Simulation summary

Ag2Ru2O7(110) slab (Fd-3m) by r2SCAN meta-GGA → surface energy 0.9 J/m2
ScRu2Ga (Fm-3m) by r2SCAN meta-GGA → bulk modulus 183 GPa
Ba2SiTe2S2 (P21/m) by HSE06 hybrid DFT → computed band gap 2.3 eV
YSn2O3Cl (P4/nmm) by r²SCAN+rVV10 → density 5.62 g/cm³, energy above competing phases 46 meV/atom, cohesive energy 5.32 eV/atom
Hg5Cd12GeSe6S12 (Cm) by r²SCAN+rVV10 → volume 26 Å³/atom
Ba7LaIn4Ta4O24 (P-42m) by r2SCAN meta-GGA → largest atomic moment 0.18 μB, magnetisation 0.00 T, size of the spin polarisation at Fermi level 0.00 %
Cs2PtTe2S (P-1) by r²SCAN's harmonic phonons → zero-point shift of the gap at a fixed lattice, with r2SCAN's phonons -102 meV, shift of the gap at 300 K at a fixed lattice, with r2SCAN's phonons -279 meV
SrMgCl4 (I41/a) by HSE06 hybrid DFT → computed band gap 6.7 eV
BaFe3Ga3 (P21/m) by DFT (PBEsol) → largest atomic moment 2.17 μB, magnetisation 0.00 T, size of the spin polarisation at Fermi level 0.00 %, lead of parallel spins over the best other order -4 meV per magnetic atom
AgRhS2 (P63/mmc) by r²SCAN+rVV10 → formation energy -0.4 eV/atom
Pt3Ag2P (P4332) by RPBE → adsorption energy of H by RPBE -0.30 eV
NaGdI4 (P2/c) by r2SCAN meta-GGA → magnetic moment 0.0 μB/atom
HfAu(111) slab (Cmcm) by r2SCAN meta-GGA → surface energy 1.5 J/m2
chalcopyrite ZnSiP2 (I-42d) by DD-r²SCANH with spin-orbit coupling → computed band gap 2.0 eV [experiment: band gap = 2.17 eV (chalcopyrite)]
K2GeF6 (P-3m1) by evGW0 from r²SCAN → least direct gap by evGW0 12.21 eV
YFeSb2O6 (P-31c), (0001) surface by r²SCAN+U → surface energy 0.0 J/m2
ScNi3(11-23) slab (R-3m) by r2SCAN meta-GGA → surface energy 2.2 J/m2
InAlP2 (Pmc21) by r²SCAN+rVV10 → shear modulus 41 GPa, Young's modulus 104 GPa
Na7O3(OH) (P4/nmm) by HSE06 hybrid DFT → computed band gap 3.5 eV
CuMn7Si16O40 (P1) by r²SCAN+U → density 4.10 g/cm³, energy above competing phases 87 meV/atom
Mg2Sc2O5 (Cmcm) by HSE06 hybrid DFT → computed least direct gap 5.48 eV
Sr3GaN3 (P63/m) by HSE06 hybrid DFT → computed least direct gap 1.54 eV
Mg4Rh2CuAgSb4 (Pc) by HSE06 hybrid DFT → computed band gap 0.0 eV
SiTeSe(10-1) slab (Cc) by r²SCAN+rVV10 → surface energy 0.6 J/m2